{"formula": "diamond (C)", "case": "aluminum–carbon complex (Al_C–C_i), charge 0, spin 1/2, about C1 symmetry, nucleus: C with 3 C at 1.33 to 1.44 Å, part of the defect and with the most spin", "xc": "DD-PBE0 on HSE06 geometries", "¹³C Fermi contact term a [MHz]": 80.6, "b(¹³C) (where A∥ = a + 2b) [MHz]": 79.6, "local spin population from Voronoi analysis [electrons]": 0.656}
{"formula": "3C-CSi", "case": "copper substitutional on silicon, 3C polytype, charge +1, spin 1, about C3v symmetry, nucleus: C with 4 Si at 1.88 to 1.89 Å, 4.76 Å from the atom with the most spin, mean of 6 alike", "xc": "PBEsol on HSE06 geometries", "¹³C Fermi contact term a [MHz]": 4.86, "b(¹³C) (where A∥ = a + 2b) [MHz]": 2.20, "local spin population from Voronoi analysis [electrons]": 0.040}